Simulation summary

crystal, space group, theory, remark, net moment [μB per atom]
NiF₃, "Pm3̄m, cubic", LDA+U, doubtful, 0.25